[r2SCAN molecular dynamics] monolayer of MoS2, one impact of a neutral 25 eV Xe atom, incident along the normal, aimed at a point 0.1 Å from the highest Mo atom, on a line that passes 1.77 Å from S at the top and 1.80 Å from S at the top, slab at 0 K, depths below the host's highest atom, negative above it (remark: one trajectory, not a mean): slab kinetic energy at 1.3 fs = 0.00 eV, slab kinetic energy at 11.6 fs = 0.00 eV, slab kinetic energy at 22.4 fs = 0.01 eV, slab kinetic energy at 33.5 fs = 0.24 eV, slab kinetic energy at 46.4 fs = 1.94 eV, slab kinetic energy at 69.2 fs = 5.55 eV
[r2SCAN molecular dynamics] p(2×2)-reconstructed Si(100) (initially bare, buckled dimers) after an uptake of 10.2 Cl atoms nm⁻², one impact of a neutral 25 eV H atom, 0° incidence (along the normal), aimed 0.1 Å from the top Si atom, passing an Cl 1.0 Å above the top at 1.85 Å and an Si at the top at 0.10 Å, slab temperature 0 K, depths from the uppermost host atom, positive into the slab (remark: the pseudopotentials make the closest collision's repulsion too low; one trajectory, not a mean): slab kinetic energy at 5.5 fs = 2.72 eV, slab kinetic energy at 6.6 fs = 2.86 eV, slab kinetic energy at 7.5 fs = 2.76 eV, slab kinetic energy at 8.5 fs = 2.63 eV, slab kinetic energy at 9.5 fs = 2.45 eV, slab kinetic energy at 50.1 fs = 0.79 eV
[r2SCAN molecular dynamics] reconstructed variant of F-bearing amorphous SiO2, one impact of a neutral 25 eV H atom, target at 0 K, bombarded at normal incidence, line of incidence 0.56 Å from F (1.4 Å below the surface) and 0.92 Å from Si (2.3 Å below), depth zero at the highest host atom, negative on the vacuum side (remark: one trajectory, not a mean; a learned potential made the glass): slab kinetic energy at 6.2 fs = 1.30 eV, slab kinetic energy at 7.2 fs = 1.38 eV, slab kinetic energy at 19.7 fs = 2.72 eV, slab kinetic energy at 26.8 fs = 3.39 eV, slab kinetic energy at 33 fs = 4.07 eV, slab kinetic energy at 50.6 fs = 5.18 eV
[r2SCAN molecular dynamics] initially bare TiN(100), after adding 8.4 O per nm², one impact of a neutral 25 eV Ar atom, incident along the normal, aimed at a point 0.1 Å from the highest Ti atom, on a line that passes 0.10 Å from Ti at the top and 1.90 Å from O 0.2 Å above the top, slab at 0 K, depths below the host's highest atom, negative above it (remark: one trajectory, not a mean): slab kinetic energy at 44.8 fs = 14.18 eV, slab kinetic energy at 63.7 fs = 11.85 eV, slab kinetic energy at 82 fs = 7.66 eV, slab kinetic energy at 122.3 fs = 7.51 eV, slab kinetic energy at 246.1 fs = 6.25 eV
[r2SCAN molecular dynamics] surface-fluorinated monoclinic HfO2(-111) (F areal density 18.3 nm⁻²), one impact of a neutral 25 eV Ar atom, normal incidence, trajectory passing 1.88 Å from a F atom 1.8 Å above the top and 1.18 Å from a F atom 1.2 Å above the top, slab at 0 K, depth measured down from the host's highest atom, negative above it (remark: the total energy wasn't well conserved; one trajectory, not a mean): slab kinetic energy at 1.2 fs = 0.00 eV, slab kinetic energy at 7.1 fs = 0.00 eV, slab kinetic energy at 13.1 fs = 0.02 eV, slab kinetic energy at 19.3 fs = 0.71 eV, slab kinetic energy at 22.1 fs = 2.09 eV, slab kinetic energy at 27 fs = 6.31 eV